Calculated properties

Crystal	Symmetry	Theory	Remark	Result	experimental value
KF(100)/Zn3Mo2O9(001) interface	-	r²SCAN+rVV10 with HSE06 band edges	-	band offset VBM(film) − VBM(substrate) -2.08 eV; band offset CBM(film) − CBM(substrate) 1.92 eV	-
TaC(100)/BeSe(100)	-	r²SCAN+rVV10	-	shortest interfacial contact distance 1.74 Å; interfacial dipole shift -0.903 eV	-
TaPt2Be	P4/mmm, no. 123	r2SCAN	-	average volume per atom 13.7 Å^3/atom	-
GaP(100) contacted by Al(100), fit 3	-	r²SCAN+rVV10 with HSE06 band edges	this method failed a lab check: a barrier's change between two metals on one substrate	Schottky barrier to the conduction band 1.22 eV; Schottky barrier to the valence band 0.997 eV	Al on GaP: Schottky barrier for electrons 1.05 eV (300 K), Schottky barrier for holes 1.17 eV (Fermi level above valence maximum at interface, from Schottky barrier data)
Ti6AgIn	P4/mmm, no. 123	r2SCAN	-	calculated density 5.99 g/cm³; cohesive energy of the solid 4.22 eV per atom; Fermi-level density of states 0.434 per eV per atom	-
ZnWO4(110)/InP(110)	-	r²SCAN+rVV10	-	W_sep 0.705 J/m^2; shortest interfacial contact distance 1.66 Å; interfacial dipole shift 0.952 eV	-
Sn on top of Ga2AsSb(001)	-	r²SCAN with HSE06 band edges	this method failed a lab check: a barrier's change between two contacts on one III–V crystal; this method failed a lab check: a barrier's change between two nitrides or other such compounds on Si or Ge	Schottky barrier to the conduction band 0.124 eV; Schottky barrier to the valence band 0.287 eV	-
NiBe	Pm-3m	r2SCAN	-	calculated density 6.48 g/cm³; energy relative to the most stable decomposition products -81 meV atom⁻¹; cohesive energy of the solid 4.69 eV per atom; Fermi-level density of states 0.53 per eV per atom	density 6.25 g/cm³ (B2)
LaOF(101)/InSe(0001) [P-6m2] interface	-	r²SCAN+rVV10 with HSE06 band edges	-	band offset VBM(film) − VBM(substrate) -0.972 eV; band offset CBM(film) − CBM(substrate) 4.32 eV	-
4H-ZnS	P63mc	r2SCAN	-	net magnetic moment μ 0.00 Bohr magnetons per atom	-
GaP(100)/ZnAs2(100) interface	-	r²SCAN+rVV10 with HSE06 band edges	-	band offset VBM(film) − VBM(substrate) -0.835 eV; band offset CBM(film) − CBM(substrate) 0.497 eV	-
Ir(100)/W2B(101), fit 3	-	r²SCAN+rVV10	-	W_sep 6.54 J/m^2; shortest interfacial contact distance 2.15 Å; contact potential difference Φ(film) − Φ(substrate) 1.29 eV	-
P-3m1 MgBr2(0001) on I-42d AgGaTe2(101)	-	r²SCAN+rVV10	-	W_sep 0.152 J/m^2; shortest interfacial contact distance 3.66 Å; interfacial dipole shift -0.116 eV	-
β-Ga2O3–β-(AlxGa1−x)2O3 (x = 0.75) heterointerface, coherently strained to (−201)-oriented β-AlGaO3	-	a dielectric-dependent hybrid+SOC	-	band offset CBM(second layer) − CBM(first layer) 1.27 eV; calculated energy gap of the first layer 5.24 eV; calculated energy gap of the second layer 6.93 eV	-
HfS2/MoSSe vdW heterojunction	-	r²SCAN+rVV10 with HSE06 band edges	-	band offset CBM(top layer) − CBM(bottom layer) -1.19 eV	-
Ia-3 Lu2O3(110) on P42/nmc HfO2(100)	-	r²SCAN+rVV10	-	W_sep 3.35 J/m^2; shortest interfacial contact distance 2.07 Å; interfacial dipole shift -0.856 eV	-